Simulation summary

Crystal & Symmetry & Method & Calculated direct gap E_g,dir with spin-orbit coupling included [eV] \\
\hline
Y4N2Te3 & P21/c, monoclinic & r2SCAN+rVV10 & 1.92 \\
K3HgI3 & R-3 & r2SCAN+rVV10 & 3.66 \\
C11H10BF2IN2 & P-1, triclinic & r2SCAN+rVV10 & 1.84 \\
Li2Cu3SbO8 & R-3, rhombohedral & r2SCAN & 0.86 \\
K2ZrTe3O12 & R-3m, rhombohedral & r2SCAN & 3.01 \\
TlHF3 & C2/c, monoclinic & r2SCAN & 2.10 \\
Cs3Tl3CaCl8 & R-3m, rhombohedral & r2SCAN+rVV10 & 4.07 \\
KPbAcCl6 & P42nm, tetragonal & r2SCAN+rVV10 & 4.09 \\
RaBe2As2 & I4/mmm & r2SCAN & 0.66 \\
Rb2PbCl2F4 & I4/mmm & r2SCAN+rVV10 & 3.48 \\
TlInAl2Br8 & R-3 & r2SCAN+rVV10 & 3.41 \\
RaAc2F8 & C2/m, monoclinic & r2SCAN & 7.09 \\